At the r2SCAN on HSE06 geometries level, gallium-site tin adjacent to gallium-site lithium in gallium nitride GaN (charge 0, spin 1/2, about C1 symmetry, nucleus: Ga with 4 N at 1.92 to 1.95 Å, 1.94 Å from the atom with the most spin) shows a ⁶⁹Ga quadrupole coupling constant of 12.5 MHz and an atomic spin population (Voronoi partitioning) of -0.007 electrons.